Simulation summary

| crystal | symmetry | theory | remark | mixing energy relative to KZn$_{2}$BO$_{3}$Cl$_{2}$ and KMg$_{2}$BO$_{3}$Cl$_{2}$ in the R32 structure [meV per atom] |
|---|---|---|---|---|
| KMgZnBO$_{3}$Cl$_{2}$ | R3 | LDA+U | doubtful: it includes the strain energy of another functional's geometry | -1.667 |